DFT results

According to r2SCAN, AuSrF$_6$ (P-1, No. 2) has a magnitude of the spin contribution to the gold magnetic moment in the presence of SOC of 0.38 Bohr magnetons. At the r2SCAN level, WRhIr2 (Ama2) shows an electric field gradient V$_{zz}$ at W of -7.08 ×10²¹ V/m², a η$_Q$(W) of 0.97, an electric field gradient V$_{zz}$ at Rh of -1.45 ×10²¹ V/m² and a η$_Q$(Rh) of 0.89. At the r2SCAN level, RhNi$_2$Sr (R-3m, No. 166) shows a 3d orbital population per Ni atom (occupied states) of 8.9, an occupied Ni 3d band center relative to the Fermi level of -1.76 eV, a 4d orbital population per Rh atom (occupied states) of 8.6 and an occupied Rh 4d band center relative to the Fermi level of -2.61 eV. At the r2SCAN+rVV10 level, NiIn2Se4 (P1) shows a shear modulus G of 16.9 GPa, a modulus of elasticity of 44.3 GPa, a Poisson's coefficient ν of 0.31, a density of 5.51 g/cm³, a bulk modulus B of 38.3 GPa and a universal anisotropy index A^U of 1.4. According to r2SCAN+U+rVV10, AuMnCs$_2$Br$_6$ (I4/mmm, No. 139) has an average volume of cesium atoms by Bader partitioning of 37.9 Å3, an average volume of manganese atoms by Bader partitioning of 12.0 Å3, an average volume of gold atoms by Bader partitioning of 21.1 Å3 and an average volume of bromine atoms by Bader partitioning of 35.0 Å3. At the r2SCAN level, RuMg$_2$Sc$_2$ (I4/mmm, No. 139) shows a lightness (L*) of 80, a CIELAB red-green coordinate a* of 0.00, a CIE 1976 b* coordinate of 6 and a CIE 1976 a,b chroma of 6. At the r2SCAN+rVV10 level, MgY$_3$Sr$_3$S$_8$ (R-3m, No. 166) shows a lightness (L*) of 41, a CIELAB red-green coordinate a* of -2, a CIE 1976 b* coordinate of -8 and a CIE 1976 a,b chroma of 8. At the r2SCAN+rVV10 level, C$_6$H$_8$BaN$_6$O$_8$ (P-1, No. 2) shows an effective mass of electrons of 6.70 m_e. According to r2SCAN, Zn$_3$La$_2$ (Fdd2, No. 43) has a free-carrier plasma energy without interband screening of 2.45 eV, a minimum unscreened ħω_p over polarizations of 2.12 eV, a ħω of the lowest plasmon of 11.73 eV, a −Re(ε)/Im(ε) at a wavelength of 633 nm of 0.50, a solar absorptance of an opaque sample of 33 % and a luminous transmittance of a 10 nm thick film of 24 %. According to r2SCAN, Al$_9$Ni$_4$Sc$_{11}$ (Cmmm, No. 65) has a C11 of 169 GPa, a C12 of 50.7 GPa, a C13 of 65.9 GPa, a C22 of 166 GPa, a C23 of 67.3 GPa and a C33 of 129 GPa. At the HSE06 level, MgCl2·6H2O (C2/m) shows a calculated band-gap energy of 6.47 eV. According to r2SCAN, RhCa$_2$B$_{10}$ (Pbam, No. 55) has a lightness (L*) of 69, a CIELAB red-green coordinate a* of -4, a CIE 1976 b* coordinate of 6 and a CIE 1976 a,b chroma of 7. According to r2SCAN, BaSrGe2 (Pmc21) has a d$_{NN}$(Ge–Ge) of 2.63 Å, a Sr–Ge nearest-neighbor distance of 3.35 Å and a Ba–Ge nearest-neighbor distance of 3.37 Å. According to r2SCAN, Pd$_5$Mn$_2$As (Pbam, No. 55) has an average Bader charge of Mn of 0.95 e, an average Bader charge of Pd of -0.38 e and an average Bader charge of As of -0.01 e. At the r2SCAN level, In$_5$ZnCa$_2$ (I4/mmm, No. 139) shows a free-carrier plasma energy without interband screening of 6.43 eV, a minimum unscreened ħω_p over polarizations of 6.34 eV, a ħω of the lowest plasmon of 11.61 eV, a −Re(ε)/Im(ε) at a wavelength of 633 nm of 1.8, a solar absorptance of an opaque sample of 17 % and a luminous transmittance of a 10 nm thick film of 22 %. At the HSE06 level, SnNa$_2$TeO$_6$ (P2$_1$/c, No. 14) shows a calculated band-gap energy of 3.00 eV. At the HSE06 level, TlMnP3O9 (Pnma) shows a max. abs. magnetic moment per Mn atom (within atomic spheres) of 4.26 Bohr magnetons. At the r2SCAN level, Zr$_2$Se (Pnnm, No. 58) shows a shear modulus G of 60.0 GPa, a modulus of elasticity of 155 GPa, a Poisson's coefficient ν of 0.29, a density of 7.14 g/cm³, a bulk modulus B of 125 GPa and a universal anisotropy index A^U of 0.70. According to r2SCAN, In$_3$Li$_{13}$ (Fd-3m, No. 227) has a d$_{NN}$(Li–Li) of 2.74 Å and a Li–In nearest-neighbor distance of 2.88 Å. At the r2SCAN level, In$_2$Ti$_5$Si$_2$ (Cmce, No. 64) shows an Im ε$_{inter}$ at ħω = 3 eV of 12 and an Im ε$_{inter}$ at ħω = 5 eV of 11. At the r2SCAN+rVV10 level, TlNa$_2$KCl$_6$ (R3, No. 146) shows an average Bader charge of K of 0.86 e, an average Bader charge of Na of 0.88 e, an average Bader charge of Tl of 1.41 e and an average Bader charge of Cl of -0.67 e. According to r2SCAN, β-ZnCePO has an average volume of cerium atoms by Bader partitioning of 19.0 Å3, an average volume of zinc atoms by Bader partitioning of 13.6 Å3, an average volume of phosphorus atoms by Bader partitioning of 24.8 Å3 and an average volume of oxygen atoms by Bader partitioning of 14.4 Å3. At the r2SCAN level, In$_5$Pt$_2$La$_4$ (P2/m, No. 10) shows a density of states at the Fermi level of 0.70 per eV per atom. At the r2SCAN level, K3Pu(BO3)2 (C2/m) shows an electron effective mass along [010] of 3.3 m_e, a m$_e$* (2° from a*) of 3.5 m_e and an electron effective mass in a direction tilted 2 degrees from the c axis of 12 m_e. At the r2SCAN level, InHfF5 (P21/c) shows an effective mass of electrons of 1.80 m_e. At the r2SCAN+rVV10 level, SnGe$_2$Se$_3$ (P2$_1$/m, No. 11) shows a formation energy per atom of -0.28 eV atom⁻¹. According to r2SCAN, Al$_2$Sr$_3$Ge$_4$ (C2/m, No. 12) has a formation energy per atom of -0.52 eV atom⁻¹. At the r2SCAN level, Nb$_2$Bi$_2$RaO$_9$ (Fmm2, No. 42) shows an electric field gradient V$_{zz}$ at Ra of -2.95 ×10²¹ V/m², a η$_Q$(Ra) of 0.74, an electric field gradient V$_{zz}$ at Bi of -56.1 ×10²¹ V/m², a η$_Q$(Bi) of 0.42, an absolute value of eQV_zz/h at the bismuth nucleus of 573 MHz and a maximum bismuth nuclear quadrupole resonance (NQR) frequency of 94.1 MHz. At the r2SCAN level, Cu$_2$BaAs$_2$ (I4/mmm, No. 139) shows a reflectivity at 450 nm of 29 %, a reflectivity at 550 nm of 32 %, a reflectivity at 633 nm of 34 % and a reflectivity at 650 nm of 34 %. According to r2SCAN, Pd4Sn (Fdd2) has an electric field gradient V$_{zz}$ at Sn of 5.23 ×10²¹ V/m² and a η$_Q$(Sn) of 0.24. At the r2SCAN level, TaCaO$_2$N (Pmc2$_1$, No. 26) shows an electron effective mass along [010] of 0.79 m_e, a m$_e$* along a of 0.88 m_e and an electron effective mass m$_e$* along the c direction of 0.96 m_e. According to r2SCAN, Mg8NiGa2 (C2/m) has a formation energy per atom of -0.09 eV atom⁻¹.